Computed values

HSE06 (partly with r²SCAN force constants) + T-matrix and Boltzmann transport predicts that Li on Zn's site in ZnInGaO4 in R3m (ordered model, charge -1, no free-carrier scattering, 1e20 defects/cm³, 300 K, relaxation-time approximation) (remark: the same calculation in r2SCAN missed its lab check on dopants that give free carriers; the defect's scattering is probably a little low; the real, disordered material conducts heat much less well) has a 50% accumulation frequency of the lattice thermal conductivity of 1.7 THz and a Λph at 50% cumulative κph of 210 nm.